## Ba2Pt3O8 in R-3m
DFT-r2SCAN results
V_zz(Ba): -25.6 ×10²¹ V/m²
EFG asymmetry parameter η at the Ba site: 0.00
abs(C_Q) for Ba: 146 MHz
maximum barium nuclear quadrupole resonance (NQR) frequency: 73.1 MHz

## hP16-WB3
DFT-r2SCAN results
V_zz(B): 0.68 ×10²¹ V/m²
EFG asymmetry parameter η at the B site: 0.34
abs(C_Q) for B: 0.663 MHz
maximum boron nuclear quadrupole resonance (NQR) frequency: 0.338 MHz

## Ca6MgIn in I4/mmm
DFT-r2SCAN results
V_zz(Mg): -0.52 ×10²¹ V/m²
EFG asymmetry parameter η at the Mg site: 0.00
abs(C_Q) for Mg: 2.53 MHz
maximum magnesium nuclear quadrupole resonance (NQR) frequency: 0.758 MHz
V_zz(In): 2.62 ×10²¹ V/m²
EFG asymmetry parameter η at the In site: 0.00

## SnNbS2 in P-6m2
DFT-r2SCAN results
V_zz(Sn): 31.4 ×10²¹ V/m²
EFG asymmetry parameter η at the Sn site: 0.00
V_zz(Nb): -2.66 ×10²¹ V/m²
EFG asymmetry parameter η at the Nb site: 0.00
abs(C_Q) for Nb: 20.6 MHz
maximum niobium nuclear quadrupole resonance (NQR) frequency: 3.43 MHz

## CrP4O11 in P2_1/c
r²SCAN+U results
V_zz(Cr): -7.68 ×10²¹ V/m²
EFG asymmetry parameter η at the Cr site: 0.29
abs(C_Q) for Cr: 27.9 MHz
maximum chromium nuclear quadrupole resonance (NQR) frequency: 14.1 MHz

## BaCaPd8B2 in P6/mmm
DFT-r2SCAN results
V_zz(Ba): 8.41 ×10²¹ V/m²
EFG asymmetry parameter η at the Ba site: 0.00
abs(C_Q) for Ba: 48.0 MHz
maximum barium nuclear quadrupole resonance (NQR) frequency: 24.0 MHz
V_zz(Ca): 3.17 ×10²¹ V/m²
EFG asymmetry parameter η at the Ca site: 0.00

## L12 Hf3Al
DFT-r2SCAN results
V_zz(Hf): -7.38 ×10²¹ V/m²
EFG asymmetry parameter η at the Hf site: 0.00
abs(C_Q) for Hf: 601 MHz
maximum hafnium nuclear quadrupole resonance (NQR) frequency: 129 MHz
V_zz(Al): 0.00 ×10²¹ V/m²

## TlIBr2 in R-3m
r²SCAN+rVV10 results
V_zz(Br): 41.0 ×10²¹ V/m²
EFG asymmetry parameter η at the Br site: 0.00
abs(C_Q) for Br: 306 MHz
maximum bromine nuclear quadrupole resonance (NQR) frequency: 153 MHz

## Ta3V3Pt2 in R32
DFT-r2SCAN results
V_zz(Ta): 12.9 ×10²¹ V/m²
EFG asymmetry parameter η at the Ta site: 0.02
abs(C_Q) for Ta: 986 MHz
maximum tantalum nuclear quadrupole resonance (NQR) frequency: 211 MHz
V_zz(V): 1.31 ×10²¹ V/m²
EFG asymmetry parameter η at the V site: 0.38

## La6Ir2AsSe3 in C2/m
r²SCAN+rVV10 results
V_zz(As): 1.93 ×10²¹ V/m²
EFG asymmetry parameter η at the As site: 0.32
abs(C_Q) for As: 14.5 MHz
maximum arsenic nuclear quadrupole resonance (NQR) frequency: 7.38 MHz

## KIrCl4 in C2/c
r²SCAN+rVV10 results
V_zz(K): 1.90 ×10²¹ V/m²
EFG asymmetry parameter η at the K site: 0.89
abs(C_Q) for K: 2.77 MHz
maximum potassium nuclear quadrupole resonance (NQR) frequency: 1.56 MHz

## C13H14N2O6S in P-1
r²SCAN+rVV10 results
V_zz(S): -1.86 ×10²¹ V/m²
EFG asymmetry parameter η at the S site: 0.32
abs(C_Q) for S: 3.13 MHz
maximum sulfur nuclear quadrupole resonance (NQR) frequency: 1.59 MHz